compound & case & functional & remark & solute segregation energy from its most stable site in bulk Cu to the most favourable segregation site (negative for exothermic segregation) [eV] \\
\hline
fcc Cu Σ7(321)[-111] symmetric tilt GB with W solute & number of solute atoms per unit GB area = 1.05 nm⁻² & r²SCAN & this method missed its lab check & -0.53 \\